We ran r2SCAN+rVV10 on the (-111) surface of IrGe4As3 (P1) (remark: may be polar) and found that its surface energy γ is 1.21 J m⁻².
We ran r²SCAN on the (001) surface of Ru<sub>5</sub>Os<sub>3</sub>PdPt (No. 6) and found that its E<sub>ad</sub> (intact H<sub>2</sub>, r2SCAN) is -0.11 eV.
When Nb4O9(O2) (P1) is calculated with r²SCAN, the heat of formation is -2.59 eV/atom.
We ran HSE06 on ZnGeF<sub>6</sub> (zinc hexafluorogermanate) (No. 148) and found that its computed smallest direct gap is 7.37 eV and its bandgap calculated with spin–orbit coupling (SOC) is 7.31 eV.